First-principles data

We ran r²SCAN + T-matrix and Boltzmann transport on Mo on Si's site in 3C-SiC (F-43m) (charge +2, no free-carrier scattering, 1e20 defects/cm³) (remark: this method missed its lab check on dopants that give free carriers; the defect's scattering is probably a little low; may not be converged in the phonon mesh) and found that its decrease in the lattice contribution to the thermal conductivity at 300 K is 60 % and its additional thermal resistivity at 300 K is 2.9 m K/kW.